Calculated properties

Formula, Theory, Remark, Diffusion barrier of the Mn_RhV_Rh pair [eV]
Mn diffusion in fcc Rh (bulk), RPBE, the same calculation in r2SCAN missed its lab check, 1.67